formula & space group & method & result \\
\hline
monoclinic AgGa$_{2}$Al$_{6}$ & C2/c & r²SCAN & average Bader volume of Ag 26.6 Å^3; average Bader volume of Ga 21.8 Å^3; average Bader volume of Al 14.8 Å^3 \\
Mg2AgAu4Zn & P4/mmm & r²SCAN & compression modulus 110 GPa \\